Simulation summary

At the r²SCAN+rVV10 level, PdGeS [Pca2₁] shows a calculated volume deformation potential a_V of the bandgap of -3.01 eV, a band gap pressure coefficient of 24.2 meV per GPa and a calculated direct-gap volume deformation potential a_V of -4.13 eV. At the r²SCAN+rVV10 level, Pt4Se3Cl2 [C2/c] shows a calculated volume deformation potential a_V of the bandgap of -0.60 eV, a band gap pressure coefficient of 12.8 meV per GPa and a calculated direct-gap volume deformation potential a_V of -0.69 eV. According to r²SCAN, Na₂BF₃(BF₄)₂ [P1] has a calculated volume deformation potential a_V of the bandgap of -2.39 eV, a band gap pressure coefficient of 152.7 meV per GPa and a calculated direct-gap volume deformation potential a_V of -2.19 eV. At the r²SCAN+rVV10 level, ordered In₀.₅Al₀.₅P [I4̄2d] shows a calculated volume deformation potential a_V of the bandgap of 1.49 eV, a band gap pressure coefficient of -18.4 meV per GPa and a calculated direct-gap volume deformation potential a_V of 1.49 eV. At the r²SCAN+rVV10 level, RbScS₂ [R3̄m] shows a calculated volume deformation potential a_V of the bandgap of 1.92 eV, a band gap pressure coefficient of -35.3 meV per GPa and a calculated direct-gap volume deformation potential a_V of -0.52 eV. At the r²SCAN+rVV10 level, rhombohedral Bi2Se3 [R-3m] shows a calculated volume deformation potential a_V of the bandgap of 4.19 eV, a band gap pressure coefficient of -135.8 meV per GPa and a calculated direct-gap volume deformation potential a_V of 4.19 eV. At the r²SCAN+rVV10 level, demicheleite-(I) (BiSI) shows a calculated volume deformation potential a_V of the bandgap of 1.06 eV, a band gap pressure coefficient of -50.6 meV per GPa and a calculated direct-gap volume deformation potential a_V of 1.02 eV. According to r²SCAN+rVV10, Lu₄Y₂O₉ [C2/m] has a calculated volume deformation potential a_V of the bandgap of -0.31 eV, a band gap pressure coefficient of 1.8 meV per GPa and a calculated direct-gap volume deformation potential a_V of -0.33 eV. According to r²SCAN, Cs₂ZrF₆ [P3̄m1] has a calculated volume deformation potential a_V of the bandgap of -0.16 eV, a band gap pressure coefficient of 6.7 meV per GPa and a calculated direct-gap volume deformation potential a_V of -0.32 eV. At the r²SCAN+rVV10 level, NaBe(CO₃)(OH) [P2₁] shows a calculated volume deformation potential a_V of the bandgap of -5.11 eV, a band gap pressure coefficient of 94.7 meV per GPa and a calculated direct-gap volume deformation potential a_V of -5.84 eV.